compound & space group & system & theory & remark & surface energy σ [J/m2] \\
\hline
Pt$_6$Ba$_2$GeAs & R$\bar{3}$m & (10$\bar{1}$0) slab, 7.7 Å film & r²SCAN & - & 0.97 \\
GaCoMnNb & F$\bar{4}$3m & (110) slab, 4.2 Å film & PBEsol+SOC & - & 2.25 \\
La2NiSn4 & Amm2 & (010) surface, 11.3 Å film & HSE & doubtful: it includes the strain energy of another functional's geometry & 1.14 \\
InPt$_2$Y & P2$_1$/m & (100) slab, 10.5 Å film & GGA-PBEsol & - & 0.95 \\
ordered Ba$_{2.5}$Ca$_{0.5}$Mg$_2$ & P4/mmm & (101) slab, 12.6 Å film & MACE-MPA-0 (machine-learned potential) & - & 0.40 \\
NiRu$_2$Mo & Imm2 & (100) slab, 4.1 Å film & r²SCAN & - & 2.79 \\
sodium alanate & I4$_1$/a & (101) slab, 9.0 Å film & r²SCAN & - & 0.24 \\
AlCo$_2$Zr$_2$ & Immm & (100) slab, 6.0 Å film & SevenNet-l3i5 (machine-learned potential) & - & 1.61 \\
ordered Hf$_{0.5}$Ti$_{0.5}$S$_2$ & P2$_1$ & (100) slab, 11.6 Å film & GGA-PBEsol & - & 0.57 \\
ordered Zr$_{0.5}$Ti$_{0.5}$Si$_2$ & P$\bar{1}$ & (010) slab, 15.1 Å film & PET-OMat-S (machine-learned potential) & - & 1.47 \\
PdNi2Sn4 & C2/m & (110) surface, 11.6 Å film & GGA-PBEsol & - & 1.20 \\
MgBa$_2$F$_6$ & P$\bar{3}$m1 & (10$\bar{1}$0) slab, 9.9 Å film & SevenNet-0 (machine-learned potential) & - & 0.59 \\